Simulation summary

Ga3 O14 Sb1 Si2 Sr3 [P321, no. 150], Pb_Ga, 1 in 6 / r²SCAN+rVV10 / net spin magnetic moment per cell 1 Bohr magnetons / maximum spin magnetic moment on a single atom 0.193 Bohr magnetons
In7GaSe8 [Cm], sheet, 1 layer / r²SCAN+D3(BJ)-ATM (remark: doubtful) / ionisation energy 6.17 eV
As2 K3 Na2 Rb1 [P3m1, no. 156] / PBEsol / C33 25.07 GPa / C44 9.38 GPa / ν_H 0.241 / polycrystalline P-wave velocity 3.433 km/s / polycrystalline transverse sound velocity 2.005 km/s / Debye temperature from elastic constants 207.2 K
rutile SnO2 [P42/mnm], Mn substituting for Sn, 1 in 8 / r2SCAN / lattice constant a 4.718 Å / lattice parameter c 3.163 Å / doped-site bond distance d_avg, averaged over the 6 nearest neighbours 1.939 Å / ΔV_atom/V_atom -2.921 %
Mo1 N1 [P63/mmc, no. 194] / r2SCAN / lattice constant a 2.845 Å / lattice parameter c 11.40 Å
Ge2 S1 Se1 [P3m1, no. 156], V_Se⁰ (site 3 of 3), 48-atom cell / PBEsol / mean outward relaxation of the nearest neighbours around the defect -0.194 Å / maximum host-atom displacement 0.451 Å
Pd3Te, (110) film, about 14 Å thick, with Pt for the outermost Pd / r2SCAN (remark: doubtful: the cells may differ in a second way, such as a distortion that only some of them made, so their differences needn't come from the stated change) / electronic density of states near the Fermi level (within about 0.2 eV) 0.563 states/eV per atom
La2 Ni1 O6 Pt1 [C2/m, no. 12], Cu_Ni, 1 in 4 / r²SCAN+rVV10 (remark: not the ground state) / net spin magnetic moment per cell 7 Bohr magnetons / maximum spin magnetic moment on a single atom 1.614 Bohr magnetons
Ag1 Ge2 La2 Pd1 [P-6m2, no. 187], N_i⁰, 24-atom cell / PBEsol / electronic density of states near the Fermi level (within about 0.4 eV) 0.575 states/eV per atom
In1 O4 P1 [I-4, no. 82], (100) surface plane, 5.2 Å film / HSE12s (remark: doubtful: it includes the strain energy of another functional's geometry) / surface formation energy 0.39 J/m²
S4 Sb6 Te5, V_Sb⁰ (site 5 of 6) in a sheet, 30-atom cell / rev-vdW-DF2 / calculated widest DOS gap near the Fermi level E_F 0.563 eV / calculated gap between the highest occupied and lowest unoccupied levels 0.000 eV
N6 Nb1 Ti3 Zr2 [Pmm2, no. 25], V_N⁰ (site 4 of 6), 48-atom cell / HISS / electronic density of states near the Fermi level (within about 0.4 eV) 0.300 states/eV per atom
Cr1 Sn2 [Fddd, no. 70] / PBEsol (remark: not the ground state) / density ρ 7.819 g/cm^3 / avg. NN distance r_NN 2.776 Å / lattice constant a 5.871 Å / unit-cell edge length b 9.136 Å / lattice parameter c 9.167 Å / average nearest-neighbor distance around Sn (CN = 10) 3.088 Å
P1 Ru1 Ta1 [Pnma, no. 62], P_Ru⁰, 24-atom cell, from the pure elements / MACE-MPA-0 (machine-learned potential) / formation enthalpy 2.33 eV
Ag1 Cu1 Ge1 S3 [P1, no. 1] / PET-OMAD-S (machine-learned potential) / G_Hill 22.25 GPa / Young's modulus E in the Hill approximation 60.41 GPa / frequency of the highest optical mode at Γ in the computed cell 392.3 cm^-1 / E_mix (ref. Cu2GeS3 and Ag2GeS3, both Cc) 8.187 meV per atom / ν_H 0.357 / polycrystalline P-wave velocity 4.567 km/s
Sr3PbTe4 [P4/mmm], (110) surface, 6.6 Å film / r2SCAN / ionisation energy 4.85 eV
Ba4 Br1 H1 N2 [R-3m, no. 166] / PET-OMAD-S (machine-learned potential) / lowest ω_opt(Γ) (< 0 if imaginary) 25.56 cm^-1
ramsdellite TiO2 [Pnma], P substituting for Ti, 1 in 8 / optPBE-vdW / net spin magnetic moment per cell 0.992 Bohr magnetons / maximum spin magnetic moment on a single atom 0.598 Bohr magnetons
Ag5Al3 [I4mm], Li substituting for Ag (site 2 of 4), 20% Li / MN12-L / electronic density of states near the Fermi level (within about 0.4 eV) 0.244 states/eV per atom
N10 Ta1 V5 [Cm, no. 8] / MACE-MPA-0 (machine-learned potential) / G_Hill 53.39 GPa / Young's modulus E in the Hill approximation 141.2 GPa / frequency of the highest optical mode at Γ in the computed cell 579.2 cm^-1 / ν_H 0.322 / polycrystalline P-wave velocity 6.114 km/s / polycrystalline transverse sound velocity 3.131 km/s
α-MoO3 [Pnma, no. 62], Fe_Mo, 25% Fe / EV93 / net spin magnetic moment per cell 2.005 Bohr magnetons / maximum spin magnetic moment on a single atom 1.327 Bohr magnetons
In3Ga3Se8 [R-3m], neutral Ga-on-Se antisite (next to 2 Ga and 2 In), 28-atom cell / PBEsol / electronic density of states near the Fermi level (within about 0.4 eV) 0.233 states/eV per atom
Al5 Pd1 Y3 [P-62m, no. 189], (10-10) surface plane, 18.1 Å film / r2SCAN / calculated energy band gap 0.00 eV
Au2 In1 Sb1 Sn2 [R3m, no. 160], Au_Sn⁰ (next to 4 Au, 3 Sb and 3 Sn), 24-atom cell, from the pure elements / PBEsol (remark: doubtful) / formation enthalpy 0.13 eV
Ir1 Nb4 Pd3 Si4 [Pm, no. 6], Al_Si (site 4 of 4), 1 in 8 / r2SCAN / lattice constant a 6.457 Å / unit-cell edge length b 3.783 Å / lattice parameter c 7.410 Å / doped-site bond distance d_avg, averaged over the 9 nearest neighbours 2.619 Å / ΔV_atom/V_atom 0.618 %
UAuCu4 [F-43m], neutral U-on-Au antisite, 24-atom cell / LDA (remark: not the ground state) / electronic density of states near the Fermi level (within about 0.4 eV) 1.163 states/eV per atom / net spin magnetic moment per cell 0.000 Bohr magnetons / maximum spin magnetic moment on a single atom 0.000 Bohr magnetons
C2 S1 V4 Zn1 [P-6m2, no. 187], (11-20) surface plane, 6.0 Å film / PBEsol / surface formation energy 2.59 J/m²
Ge3SiC4 [P-6m2], neutral Ge vacancy (site 1 of 2), 32-atom cell / DD-PBE0 (remark: doubtful: the moment doesn't fit the electron count, so bands are partly filled on this k-mesh) / net spin magnetic moment per cell 1.5 Bohr magnetons / maximum spin magnetic moment on a single atom 0.244 Bohr magnetons
MgH4O2I2 [C2/m], Te substituting for I, 1 in 6 / HSE06 / substitution energy 2.35 eV
HfPdNiAl [P-6m2], neutral Al-on-Pd antisite, 32-atom cell, from the pure elements / PBEsol / formation enthalpy 0.85 eV
Ge1 Ni14 V1 [P4/mmm, no. 123], Vac_Ni⁰ (site 3 of 5), 32-atom cell / r²SCAN+rVV10 (remark: doubtful) / spin polarisation in the vicinity of the Fermi level -60.05 % / net spin magnetic moment per cell 12.18 Bohr magnetons / maximum spin magnetic moment on a single atom 0.964 Bohr magnetons
Ca4Ir [Pm-3m], Co substituting for Ir, 1 in 8 / vdW-DF2 (remark: doubtful: it includes the strain energy of another functional's geometry) / substitution energy 1.80 eV